{"formula": "Ge3Se4Sn", "sg": "No. 6", "case": "-2% axial strain in the [100] direction", "xc": "LDA", "E(ε) − E(0) [meV/atom]": 0.798, "σ_uniaxial (tensile > 0) [GPa]": -0.587}
{"formula": "NaSb", "sg": "P21/c", "case": "-2.4% biaxial strain in the (100) plane", "xc": "PET-MAD-S 1.6+D3(BJ) (machine-learned potential)", "E(ε) − E(0) [meV/atom]": 6.004, "average in-plane normal stress (+ tensile, − compressive) [GPa]": -1.467}
{"formula": "GeSi5", "sg": "No. 44", "xc": "PET-OMat-S (machine-learned potential)", "remark": "without LO-TO splitting", "ω_max(Γ) [cm^-1]": 496}
{"formula": "MoTeO6", "sg": "Pmn21", "case": "-2% biaxial strain in the (010) plane", "xc": "rev-vdW-DF2", "E(ε) − E(0) [meV/atom]": 8.135, "average in-plane normal stress (+ tensile, − compressive) [GPa]": -5.272}
{"formula": "C2N3Ti5", "sg": "No. 166", "case": "biaxial ε∥ = -2%, (0001) plane", "xc": "GFN1-xTB (tight binding)", "E(ε) − E(0) [meV/atom]": 10.21, "average in-plane normal stress (+ tensile, − compressive) [GPa]": -9.411}
{"formula": "GaSSeTl", "case": "two-dimensional crystal", "xc": "HSEsol", "remark": "doubtful", "E_vac − E_CBM [eV]": 4.94}
{"formula": "GaInSTe", "sg": "No. 6", "case": "biaxial ε∥ = +2.4%, (001) plane", "xc": "PBE", "maximum first-shell Ga–neighbour separation r_max [Å]": 2.713, "εzz (z normal to the (001) plane) [%]": -2.086}
{"formula": "body-centered cubic molybdenum", "xc": "PW91", "density of electronic states g(E) within roughly 0.2 eV on either side of the Fermi level [states/eV per atom]": 0.614, "average Fermi velocity [10⁵ m/s]": 8.237}
{"formula": "Au2CoRh", "sg": "No. 12", "xc": "PBEsol", "magnetic moment per atom [μB/atom]": 0.62}
{"formula": "As2O3 (arsenic trioxide)", "sg": "No. 164", "xc": "PBE", "mh* (harmonic average over directions) [m_e]": 0.917}
{"formula": "Ga5In3N8", "sg": "No. 6", "case": "biaxial ε∥ = +1%, (001) plane", "xc": "HSE06@PBE", "theoretical direct band gap [eV]": 1.837}
{"formula": "Sb2Se2SnTe2", "sg": "No. 166", "case": "biaxial ε∥ = +1.6%, (0001) plane", "xc": "LDA", "density of electronic states g(E) within roughly 0.2 eV on either side of the Fermi level [states/eV per atom]": 0.353, "average in-plane normal stress (+ tensile, − compressive) [GPa]": 0.995}
{"formula": "CuRu3", "sg": "No. 25", "xc": "PET-OMat-S (machine-learned potential)", "bulk modulus K [GPa]": 254}
{"formula": "As3Ga4P", "sg": "No. 38", "xc": "SevenNet-0 (machine-learned potential)", "ΔEf [eV atom⁻¹]": -0.37}
{"formula": "CuF4Sc", "sg": "No. 166", "xc": "PBE", "volume [Å^3/atom]": 12.3}
{"formula": "KYTi2O6", "sg": "I-42m", "xc": "MACE-MPA-0+D3(BJ) (machine-learned potential)", "wavenumber of the lowest-lying optical phonon at the Brillouin zone centre (negative if imaginary) [cm^-1]": -134.1}
{"formula": "PbV3O8", "sg": "Cmmm", "xc": "PBEsol", "magnetic moment per atom [μB/atom]": 0.18}
{"formula": "AgAlCu", "sg": "No. 74", "xc": "LDA", "density of electronic states g(E) within roughly 0.2 eV on either side of the Fermi level [states/eV per atom]": 0.262}
{"formula": "monoclinic silver carbonate", "xc": "GLLB-SC", "remark": "doubtful", "mh* (harmonic average over directions) [m_e]": 1.250}
{"formula": "HfGe2NbO8", "sg": "C222", "xc": "MACE-MPA-0 (machine-learned potential)", "bulk modulus K [GPa]": 135}
{"formula": "Mn2PAs", "sg": "Pmc21", "case": "+1.5% biaxial strain in the (001) plane", "xc": "PBE", "volume [Å^3/atom]": 13.4}
{"formula": "Hg4S2SeTe", "sg": "No. 156", "case": "lattice parameters set to Cd4S2SeTe values", "xc": "PBEsol", "nearest-neighbor distance averaged over all atoms [Å]": 2.578, "mean Hg-site bond distance (CN = 4) [Å]": 2.630}
{"formula": "CoPt3Si8", "sg": "No. 65", "xc": "PBEsol", "volume [Å^3/atom]": 15.2}
{"formula": "SiSn", "sg": "No. 160", "case": "biaxial ε∥ = -0.5%, (0001) plane", "xc": "PBEsol", "unit-cell parameter a [Å]": 4.192, "lattice parameter c [Å]": 42.00, "density [g/cc]": 4.576, "nearest-neighbor distance averaged over all atoms [Å]": 2.519, "shortest Sn nearest-neighbour distance [Å]": 2.578, "maximum first-shell Sn–neighbour separation r_max [Å]": 2.804}